{"formula": "MoP(0001) deposited on hexagonal La(0001)", "xc": "r²SCAN+rVV10", "work of separation [J/m²]": 3.46, "shortest distance across [Å]": 2.73, "contact potential [eV]": 2.35}
{"formula": "KI(110) deposited on ZnWO4(010)", "xc": "r²SCAN+rVV10", "work of separation [J/m²]": 0.403, "shortest distance across [Å]": 2.81, "interface dipole [eV]": -0.924}
{"formula": "rhombohedral TaNi", "sg": "R-3m", "xc": "r²SCAN", "formation energy [eV/atom]": -0.3}
{"formula": "Au(111) deposited on AlNbO4(110)", "xc": "r²SCAN+rVV10", "remark": "this method failed a lab check: work of separation", "work of separation [J/m²]": 0.667}
{"formula": "TiAlN2(001) [rock salt (100)] deposited on RuGa2(111)", "xc": "r²SCAN+rVV10", "shortest distance across [Å]": 2.18, "interface dipole [eV]": -2.84}
{"formula": "GaN/AlGaN (Al fraction 0.0625) heterojunction grown on GaN(10−10)", "xc": "HSE06 + spin-orbit coupling", "remark": "this method failed a lab check: barrier for holes", "hole barrier from the first layer into the second [eV]": 0.0376}
{"formula": "HoRh(100) deposited on MgSc2S4(100)", "xc": "r²SCAN+rVV10", "shortest distance across [Å]": 2.32, "interface dipole [eV]": -1.55}
{"formula": "I-42m Cu2CdGeSe4(001) on Fm-3m LiI(100)", "xc": "r²SCAN+rVV10", "work of separation [J/m²]": 0.420, "shortest distance across [Å]": 2.70, "interface dipole [eV]": 0.570}
{"formula": "WSi2N4/GaGeTe vdW heterojunction", "xc": "r²SCAN+rVV10 with HSE06 band edges", "electron barrier from the lower sheet into the upper [eV]": 0.741}
{"formula": "tetragonal MgZrGa2", "sg": "P4/mmm", "xc": "r²SCAN", "remark": "the crystal is unstable", "energy given off on taking up solid Mg [eV per Mg atom]": 0.13}
{"formula": "CoGa(110) deposited on K2O(111)", "xc": "r²SCAN+rVV10", "shortest distance across [Å]": 3.30, "interface dipole [eV]": 2.86}
{"formula": "trigonal La6Al3S14", "sg": "P3", "xc": "r²SCAN", "shear modulus [GPa]": 27, "Young's modulus [GPa]": 71}